With r²SCAN+rVV10 with HSE06 band edges, we obtain for PbCl2(001) (Pnma) on a CsPbBr3(010) (Pnma) substrate a valence offset (film less substrate) of -1.57 eV and a conduction offset (film less substrate) of 1.02 eV.
With r²SCAN+rVV10, we obtain for P3221 SiO2(01-11) on Fd-3m C(110) a shortest distance across of 1.41 Å.
Calculations on NiO(100) (Fm-3m) on a MgF2(100) (P42/mnm) substrate with r²SCAN+rVV10 with HSE06 band edges yield a valence offset (film less substrate) of 5.49 eV and a conduction offset (film less substrate) of 0.483 eV.
Calculations on a NbB(010) (Cmcm)/AlN(10-10) (P63mc) stack with r²SCAN+rVV10 yield a shortest distance across of 2.44 Å and an interface dipole of 0.896 eV.
Calculations on Mg1 S2 (Pa-3) with DFT-r2SCAN yield a shear modulus of 42 GPa and a Young's modulus of 104 GPa.
Calculations on a LaN(100) (Fm-3m)/SrTiN2(001) (P4/nmm) stack with r²SCAN+rVV10 yield a work of separation of 1.77 J/m², a shortest distance across of 2.60 Å and an interface dipole of 0.950 eV.
With r²SCAN+rVV10, we obtain for a CsCuO(100) (Cmcm)/GeAsSe(001) (Pnna) stack a work of separation of 0.450 J/m², a shortest distance across of 3.12 Å and an interface dipole of -1.32 eV.
Calculations on a Ni2Si(001) (Pnma)/K3Sb(10-11) (P63/mmc) stack with r²SCAN+rVV10 yield a shortest distance across of 2.59 Å and an interface dipole of 3.37 eV.
With DFT-HSE06, we obtain for Fe2 La1 O5 Ra1 (P4/mmm) a computed least direct gap of 1.43 eV, a density of 7.50 g/cm³ and an energy above competing phases of 21 meV/atom.
With r²SCAN+rVV10, we obtain for an ErSb(100) (Fm-3m)/SrS(100) (Fm-3m) stack (remark: this method failed a lab check: work of separation) a work of separation of 1.17 J/m².
Calculations on a TiO2(101) (I41/amd)/Ba3SiO5(112) (I4/mcm) stack, coincidence cell 2 with r²SCAN+rVV10 yield a work of separation of 0.989 J/m², a shortest distance across of 1.89 Å and an interface dipole of 2.97 eV.
Calculations on a BaTiO3(010) (Amm2)/TaBO4(100) (I41/amd) stack with r²SCAN+rVV10 yield a work of separation of 2.00 J/m², a shortest distance across of 2.02 Å and an interface dipole of -2.33 eV.
Calculations on InTe(110) (Fm-3m) on top of ZnF2(110) (P42/mnm), coincidence cell 2 with r²SCAN+rVV10 with HSE06 band edges (remark: this method failed a lab check: a barrier's change between two metals on one substrate) yield an electron barrier of 1.24 eV and a hole barrier of 4.92 eV.
With HSE06 + SOC, we obtain for In0.9375Ga0.0625As/In0.5Al0.5As on InAs(001) an electron barrier from the first layer into the second of 0.627 eV, a hole barrier from the first layer into the second of 0.123 eV, a computed first layer's gap of 0.277 eV and a computed second layer's gap of 1.03 eV.
Calculations on a GaS(0001) (P63/mmc)/MoS2(0001) (R3m) stack with r²SCAN+rVV10 yield a work of separation of 0.253 J/m², a shortest distance across of 3.47 Å and an interface dipole of -0.0698 eV.
With r²SCAN+rVV10, we obtain for a BaF2(111) (Fm-3m)/ZrO2(001) (P42/nmc) stack, coincidence cell 3 a work of separation of 1.07 J/m², a shortest distance across of 2.27 Å and an interface dipole of -2.25 eV.